Computed values

triclinic iron tin fluoride FeSn2F6 [P-1] was studied in r2SCAN+U+rVV10, where its electrons per atom (filled shells, F 2p) equals 5.6 and its band centre from the valence band top (filled shells, F 2p) equals -4.70 eV.
tetragonal C17H16N2 [I4_1] was studied in r2SCAN+rVV10, where its distance to the next valence band equals 0.00 eV.
AgPdSnSe4 [Imma] was studied in r2SCAN meta-GGA, where its field gradient Vzz (Ag) equals -2.56 ×10²¹ V/m², its field gradient's asymmetry (Ag) equals 0.86, its field gradient Vzz (Sn) equals -6.16 ×10²¹ V/m² and its field gradient's asymmetry (Sn) equals 0.07.
monoclinic magnesium nickel oxide MgNi2O4 [Cm] was studied in r2SCAN+U, where its gap slope with pressure equals -4.8 meV/GPa, its computed gap slope with log volume equals 0.86 eV, its log moment slope with log volume equals 0.73 and its hydrostatic bulk modulus equals 178 GPa.
Within r2SCAN meta-GGA, monoclinic gold antimonide AuSb [Cm] is found to have a mean Bader basin volume (Au) of 23.4 Å³ and a mean Bader basin volume (Sb) of 23.6 Å³.
triclinic C15H17Cl2NO2 [P-1] was studied in r2SCAN+rVV10, where its volume equals 9.5 Å³ per atom.
Within r2SCAN meta-GGA, orthorhombic Sr-Ag-Zn compound Sr2AgZn3 [Fmmm] is found to have a plasma frequency of 4.84 eV, a rms Fermi velocity of 5.98 ×10⁵ m/s, a resistivity times mean free path of 14.0 ×10⁻¹⁶ Ω m², a lowest plasma frequency of 4.25 eV, a highest plasma frequency of 5.11 eV and a resistivity times mean free path along best axis of 12.6 ×10⁻¹⁶ Ω m².
Within r2SCAN meta-GGA, tetragonal strontium palladium aluminum oxide Sr2PdAlO6 [I4/m] is found to have a nearest neighbours (Al–O) of 1.89 Å, a nearest neighbours (Pd–O) of 1.97 Å and a nearest neighbours (Sr–O) of 2.60 Å.